DFT results

With r²SCAN, we obtain for Al diffusion along the Σ19 (116)[1-10] symmetric tilt grain boundary in bcc Mo (remark: this method missed its lab check) an activation energy including any defect formation (along [1-10]) of 1.52 eV. With r²SCAN, we obtain for Mg diffusion in bulk hcp Ru (remark: this method missed its lab check) an activation energy including any defect formation of 4.90 eV. With RPBE, we obtain for GB diffusion of Pt in the Σ5 (310)[001] symmetric tilt GB of fcc Rh (remark: the same calculation in r2SCAN missed its lab check) an activation energy including any defect formation (along [1-30]) of 1.51 eV. With RPBE, we obtain for P grain boundary diffusion along the Σ9 (221)[1-10] symmetric tilt boundary in fcc Ir (remark: the same calculation in r2SCAN missed its lab check) an activation energy including any defect formation (along [1-10]) of 0.74 eV, an activation energy including any defect formation (along [11-4]) of 2.77 eV, an activation energy in the easiest direction minus the bulk's of -1.31 eV and an activation energy in the easiest direction minus the bulk's, plus the segregation energy of -3.23 eV. Calculations on S diffusion along the Σ5 (001) twist grain boundary in fcc Cu with GGA-PBEsol (remark: the same calculation in r2SCAN missed its lab check; may depend on the cell's width) yield an activation energy including any defect formation (along [310]) of 0.70 eV, an activation energy including any defect formation (along [-130]) of 0.70 eV, an activation energy in the easiest direction minus the bulk's of -0.92 eV and an activation energy in the easiest direction minus the bulk's, plus the segregation energy of -1.55 eV.